B3LYP-D4/C-PCM with no outer waters run on [Fe(C2H8N2)2(H2O)2]³⁺(aq), octahedral, doublet, ligand bound by 4 amine N; ligand, in any protonation state: ethylenediamine finished: shortest bond length from Fe to the ligand's amine N = 1.974 Å, longest bond length from Fe to the ligand's amine N = 2.005 Å, min. Fe–water bond length = 1.970 Å, maximum Fe–O(water) bond length = 2.002 Å